First-principles data

Within DFT-PBEsol, Sc4Ir3 [R-3m] is found to have a B_0 of 139 GPa.

Within DFT-PBEsol, Pb4CdSnTe6 [P-3m1] is found to have a calculated direct gap E_g,dir of 0.494 eV.

Within SCAN, CsCaP [P-62m] (remark: doubtful: it includes the strain energy of another functional's geometry) is found to have an enthalpy of formation of -0.28 eV atom⁻¹.

Within DFT-PBEsol, Ta5Pt [C2/m] (+0.75% biaxial strain in the (100) plane) is found to have a lowest zone-center optical phonon frequency (negative if imaginary) of 101.1 cm-1.

Measurements on unstrained HfO2 (phase not stated) find an electronic permittivity of 4 (refractive index squared) and a refractive index of 1.95 (infrared). cotunnite hafnia [Pnma] (-2.4% isotropic strain within the (001) plane) was studied in DFT-PBEsol, where its lowest zone-center optical phonon frequency (negative if imaginary) equals 85.86 cm-1, its ε_∞ (isotropic average) equals 5.776 and its long-wavelength refractive index n_∞ averaged over polarisation directions equals 2.403.

Cd2ZnS3 [P3m1] was studied in DFT-HSE06, where its calculated bandgap equals 2.32 eV.

MgCd3Zn3Se7 [R3m] was studied in r²SCAN+D4, where its calculated bandgap equals 1.38 eV.

KTlAgTaSe4 [I222] (keeping the KTlInTaSe4 lattice) was studied in DFT-r2SCAN, where its lowest zone-center optical phonon frequency (negative if imaginary) equals -57.62 cm-1, its ε_∞ (isotropic average) equals 5.929 and its long-wavelength refractive index n_∞ averaged over polarisation directions equals 2.435.

Within DFT (LDA), CsNaIn2O2 [Cm] is found to have a calculated bandgap of 0.68 eV.

NaCaYF6 [P3] was studied in DFT-PBEsol, where its enthalpy of formation equals -3.80 eV atom⁻¹.

Within PET-OMat-S (machine-learned potential), Cd2MgSTe2 [P3m1] is found to have a lowest zone-center optical phonon frequency (negative if imaginary) of 27.12 cm-1, a lattice thermal conductivity (κ_xx + κ_yy + κ_zz)/3 at 300 K of 4.306 W/mK, a 300 K lattice thermal conductivity (LTC) transverse to the c axis of 4.485 W/mK, a lattice thermal conductivity in the c direction at 300 K of 3.950 W/mK and a mean phonon thermal conductivity κ_ph at 300 K, excluding phonon-isotope scattering of 4.391 W/mK.

Experimentally, SiO2 (hexagonal quartz-like) has a density of 2.65 g/cm³. Within DFT-PBEsol, silicon dioxide (SiO2) [P2_1] is found to have a cell parameter a of 4.995 Å, a unit cell dimension b of 8.334 Å, a lattice parameter c of 5.073 Å, a mass density of 2.170 g/cc, an average nearest-neighbor distance ⟨d_NN⟩ of 1.614 Å and an angle β between the conventional lattice vectors a and c of 119.4 deg.